Computed values

A15 V3Sb(100) surface (Pm-3n, No. 223) by DFT (PBEsol) -> work function φ 4.02 eV
ordered Hg0.75Zn0.25Se (I-42m, No. 121) by HSE06 hybrid DFT -> total magnetic moment per atom 0.00 Bohr magnetons per atom